Calculated properties

Ba3BSbO3 [#194] by PBEsol => lowest optical phonon at the zone centre (negative if imaginary) 46.43 cm⁻¹, mean electronic relative permittivity 5.604, mean lattice thermal conductivity at 300 K 1.670 W/(m K), lattice thermal conductivity across the c axis at 300 K 1.737 W/(m K), lattice thermal conductivity along the c axis at 300 K 1.536 W/(m K), mean lattice thermal conductivity at 300 K with a single isotope of each element 1.704 W/(m K)